Computed values

PBEsol on HSE06 geometries gives the Fe_Ge defect in Ge (germanium) (at the measured lattice, charge -2, spin 2, about D2d symmetry, nucleus: Ge with 4 Ge at 2.43 to 2.45 Å, 6.17 Å from the atom with the most spin, mean of 4 alike) (remark: another electronic state than HSE06's; the isotropic part lacks core polarization) an isotropic ⁷³Ge hyperfine constant of -3.15 MHz and a ⁷³Ge anisotropic hf coupling A_aniso (A∥ = A_iso + 2A_aniso) of -0.22 MHz.

DFT-HSE06 gives the Mo_Ge defect in tetragonal germania (charge 0, spin 1, about D2h symmetry, nucleus: Ge with 6 O at 1.86 to 1.91 Å, 3.47 Å from the atom with the most spin, mean of 4 alike) (remark: the isotropic part lacks core polarization) an isotropic ⁷³Ge hyperfine constant of -6.25 MHz and a ⁷³Ge anisotropic hf coupling A_aniso (A∥ = A_iso + 2A_aniso) of -0.25 MHz.